Calculated properties

Task: estimate the DFT (PBEsol) result for hexagonal CdSe (at 8 GPa).
Answer: calculated band-gap energy 0.76 eV
In the lab, CdSe (P63mc) at ambient pressure shows a band gap of 1.8 eV (295 K).

Task: estimate the MS2 result for delta-AuSn (P63/mmc).
Answer: calculated band-gap energy 0.00 eV
When AuSn (P63/mmc) is measured, the band gap is 0 eV (B8_1, a metal, no gap).

Q: What does HSE06+D3(BJ) give for ordered W$_{0.25}$Mo$_{0.75}$S$_{2}$ (P$\bar{6}$m2, hexagonal) (+1.12% shear strain between [1-100] and [0001])?
A: The calculated band-gap energy is 1.21 eV.

Task: estimate the r²SCAN+rVV10 result for Sn$_{2}$TiS$_{5}$Se (Cm, monoclinic).
Answer: calculated band-gap energy 0.43 eV